First-principles data

| Compound | System | Method | Remark | Result |
|---|---|---|---|---|
| α-cristobalite SiO₂(101) with OSi(CH3)3 and OH surface densities of 2.4 and 2.4 nm⁻², respectively | band of the umbrella of CH3 bonded to Si (2 modes per cell) at the reacting site before the step O-H* + SiMe3(NMe2) → O-SiMe3* + HNMe2, supercell cross-section 1.6 nm² | rev-vdW-DF2 | such values missed their lab check in r2SCAN+rVV10; one of several forms of this termination | intensity-weighted average harmonic wavenumber 1237 1/cm |
| amorphous InGaZnO₄ surface model (OH coverage = 6.9 nm⁻²) | band of the Ga-O stretch of OH bonded to Ga (one mode per cell) at the reacting site before the step O-SiH2(NHtBu)* + H2O → O-SiH2(OH)* + tBuNH2 (earlier: SiH2(NHtBu)2 binds at O-H and loses NHtBu as tBuNH2), supercell cross-section 1.2 nm² | rev-vdW-DF2 | not checked against measurements; one small patch, and a learned potential made the glass | per-cell infrared absorption intensity for light polarized normal to the surface 6.7 km/mol |
| fluorinated wurtzite ZnO(101̄0) slab, 11.9 F per nm² | surface F atom (bonded to 2 Zn, and to In of the adsorbate; 0.1 Å below the adsorbate-free surface's top heavy atom) beside reacted InMe3 (split into C2H6In (on F and O) and CH3 (on Zn)), surface coverage 0.75 nm⁻² | r2SCAN ΔSCF on r2SCAN+rVV10 geometries | its lab check passed, but had no case like this; the surface is metastable, as it has a lower form; other products may be lower | F 1s binding energy (referenced to the vacuum level of the adsorbate-free surface, calibrated to one measured line) 691.16 eV |
| otherwise H-saturated Si(110) | reaction NH3(g) → NH2* + H* (dissociative adsorption) at two top atoms that face each other across a trough (bare Si and bare Si), periodic surface cell, 1.25 nm² | rev-vdW-DF2//r2SCAN+rVV10 | not checked against measurements | energy of adsorption before reaction, with negative values for bound states -1.67 eV; reaction energy from separated reactants to product -2.45 eV |